First-principles data

Calculations on ordered Al₀.₅Ga₁.₅Te₃ (P1) with DFT-PBEsol yield a heat of formation of -0.3 eV/atom.

With DFT-r2SCAN, we obtain for W₃Si₄ (I4/mmm) a heat of formation of -0.3 eV/atom.

Calculations on GaSc₃ (Pm3̄m) with DFT-r2SCAN yield a heat of formation of -0.3 eV/atom.

Calculations on LaZnAsO (R-3m) with optB88-vdW (remark: doubtful: it includes the strain energy of another functional's geometry) yield a heat of formation of -2.0 eV/atom.

With BLYP, we obtain for RuGe₂ (C2/m) a heat of formation of -0.1 eV/atom.

With WC, we obtain for AgCuSrBa (F4̄3m) a heat of formation of 0.0 eV/atom.

With LAK, we obtain for Ba₄As₂BrI (R3̄m) (remark: doubtful: it includes the strain energy of another functional's geometry) a heat of formation of -1.8 eV/atom.

With DFT-PBEsol, we obtain for Ru₃Mn₃Nb₂TaTi₃ (Cmm2) a heat of formation of -0.4 eV/atom.

With PET-OMat-S (machine-learned potential), we obtain for Ge3SSe2 (C2/c) a heat of formation of -0.2 eV/atom.

With vdW-DF2, we obtain for Y₂CaS₃O (Cm) a heat of formation of -2.7 eV/atom.

With PET-OMat-S (machine-learned potential), we obtain for Nb₄Zr (C2/m) a heat of formation of 0.1 eV/atom.

Calculations on Al₂GaInN₄ (P3m1) with SCAN+rVV10 yield a heat of formation of -1.0 eV/atom.

With DFT-HSE06, we obtain for NiRu3Cu8 (P-3m1) a heat of formation of 0.2 eV/atom.

Calculations on Pb₅SnS₂Te₄ (Cm) with LAK (remark: doubtful: it includes the strain energy of another functional's geometry) yield a heat of formation of -0.5 eV/atom.

Calculations on ordered ScGa₀.₅Al₀.₅ (Fm3̄m) with RPA@r²SCAN yield a heat of formation of -0.5 eV/atom.

Calculations on Al₃NiTa₂ (R3̄m) with DFT-PBEsol yield a heat of formation of -0.5 eV/atom.

With DFT-HSE06, we obtain for GaZn₂SrGe (Imm2) (remark: doubtful: it includes the strain energy of another functional's geometry) a heat of formation of -0.4 eV/atom.

With DFT-HSE06, we obtain for NbBiBa₂O₆ (C2/m) a heat of formation of -2.6 eV/atom.

Calculations on HgRhZr₂ (P4/mmm) with DFT-r2SCAN (remark: doubtful: it relaxed to a cell whose proportions differ from the given one's by over 8%) yield a heat of formation of -0.5 eV/atom.

Calculations on Ba3Tl2O6 (I4/mmm) with MS1 yield a heat of formation of -1.8 eV/atom.

With rev-vdW-DF2, we obtain for GaAuNiLa (R3m) (remark: doubtful: it includes the strain energy of another functional's geometry) a heat of formation of -0.6 eV/atom.

With TPSS, we obtain for NiPt₂Hf (I4/mmm) a heat of formation of -0.9 eV/atom.

With DFT-r2SCAN, we obtain for B₅N₂As₂Sb (R3m) a heat of formation of 0.4 eV/atom.

With PET-OMat-S (machine-learned potential), we obtain for AlAu₃Pd₄ (I4/mmm) a heat of formation of -0.4 eV/atom.

With DFT-PBEsol, we obtain for Cd₄K₂RbCsAs₄ (C2/m) a heat of formation of -0.4 eV/atom.

With DFT-HSE06, we obtain for HfZrB4 (P6/mmm) a heat of formation of -1.1 eV/atom.

Calculations on cesium silver indium chloride double perovskite with DFT-r2SCAN yield a heat of formation of -1.7 eV/atom.

Calculations on HfIn₂Br₂I₄ (C2/m) with PET-OMat-S (machine-learned potential) yield a heat of formation of -1.0 eV/atom.

With RPA@r²SCAN, we obtain for GaTi₃B (Pm3̄m) a heat of formation of -0.4 eV/atom.

Calculations on Ir₃Ti₂Sr (P4/mmm) with DFT-r2SCAN yield a heat of formation of -0.7 eV/atom.

Calculations on NbLu₂PO₈ (P4̄2m) with DFT-r2SCAN yield a heat of formation of -3.2 eV/atom.

With optB86b-vdW, we obtain for PTeS₂ (P1) (remark: doubtful: it includes the strain energy of another functional's geometry) a heat of formation of -0.1 eV/atom.